First-principles data

With HSE06, we obtain for trigonal Cd1 Ge1 O6 Te1 in P312 a computed VBM–CBM gap of 3.9 eV.